First-principles data

| Compound | Space group | System | Method | Remark | Result |
|---|---|---|---|---|---|
| RuMo2Te4 | P-1 | - | HSE06 hybrid DFT | - | theoretical Eg (direct) 0.44 eV |
| intermetallic NaPtGa2(201) slab | Pnma | - | r2SCAN+rVV10 | - | specific surface energy 0.9 J/m2 |
| molybdenum aluminum silicide (Mo2Al3Si) | C2 | - | r2SCAN meta-GGA | - | formation energy from the elements -0.3 eV atom⁻¹ |
| KGaTi2O6 | Cmcm | - | r2SCAN+rVV10 | - | density 3.84 g cm⁻³; energy above the convex hull of competing phases 23 meV/atom; E_coh per atom 5.98 eV atom⁻¹ |
| ruthenium niobium oxide (Ru2Nb3O10) | P42/mnm | (100) face | r2SCAN meta-GGA | - | work function Φ 5.8 eV |
| rubidium aluminum titanium oxide (RbAlTiO4) | P63 | - | r2SCAN+rVV10 | - | formation energy from the elements -3.1 eV atom⁻¹ |
| AgGaOS | P21/c | - | r2SCAN meta-GGA | - | density 5.11 g cm⁻³; energy above the convex hull of competing phases 103 meV/atom; E_coh per atom 3.89 eV atom⁻¹ |
| intermetallic Mn3Pd5CuPb(001) slab | P4/mmm | - | r2SCAN meta-GGA | on the Pd side of (001), next to Pd | Ea(H2S* dissociation, r2SCAN) 0.13 eV; r2SCAN saddle-point energy for H2S dissociation -0.39 eV |